First-principles data

According to PBEsol, Na2InGaSe4 (space group I-4) has a θD from the mean sound velocity of 153.1 K.

At the HSE06 level, Cd2AlIn3O8 (space group #166) shows a θD from the mean sound velocity of 420.3 K.

According to SevenNet-0 (machine-learned potential), Hf6MnVN2 (space group #38) has a θD from the mean sound velocity of 231.3 K.

At the PBEsol level, Fe2Ir2O7 (space group Fd-3m) (remark: not the ground state) shows a θD from the mean sound velocity of 454.6 K.

According to PET-OMat-S (machine-learned potential), Ta4NiPt (space group I422) has a θD from the mean sound velocity of 303.6 K.

According to PBEsol, SrCa3Rh (space group #2) has a θD from the mean sound velocity of 202.2 K.

At the MACE-MPA-0 (machine-learned potential) level, Cr3MoFe2 (space group #38) shows a θD from the mean sound velocity of 487.8 K.

At the PBEsol level, Ni3Bi2Te2 (space group #12) shows a θD from the mean sound velocity of 236.1 K.